Calculated properties

Crystal & Case & Method & Result \\
\hline
gaseous NiF(dmap)⁺ & doublet, cation of: (1-dimethylamino-2-propoxo)fluoronickel & ωB97X-D3(BJ) & distance between Ni and F 1.708 Å; distance between Ni and O 1.681 Å; distance between Ni and N 1.865 Å; θ_F-Ni-N 98 degrees; θ_F-Ni-O 171 degrees; θ_N-Ni-O 90 degrees \\
gaseous NiF2⁺ & quartet, cation of: nickel difluoride & ωB97X-D3(BJ) & centre-to-ligand Ni–F distance 1.636 Å; F–Ni–F angle 180 degrees \\
gaseous NiF(OH)⁻ & doublet, anion of: fluoro(hydroxo)nickel & ωB97X-D3(BJ) & distance between Ni and F 1.819 Å; distance between Ni and O 1.817 Å; θ_F-Ni-O 178 degrees \\